Simulation summary

Crystal; Case; Functional; Remark; Initial-state In 1s binding-energy shift (relative to its element's mean in the defect-free film) [eV]; Initial-state In 1s binding-energy shift (relative to the same atom without the defect) [eV]
InGaZnO4 (amorphous, quench rate = 270 K/ps); "In atom (bonded to 5 O; to 6 O without the defect; 2.35 Å from the defect) at an O vacancy (charge +2; the missing O was bonded to 1 In and 2 Ga; nearest metals Ga at 1.6 Å, Ga at 2.1 Å, In at 2.3 Å, In at 3.3 Å and Zn at 3.6 Å)"; r²SCAN; "not checked against measurements; a learned potential made the glass; includes a lasting rearrangement of the glass; without the cell's charged background, about 0.2 eV higher per unit of positive charge; with the core hole its sign may differ"; 0.32; 0.32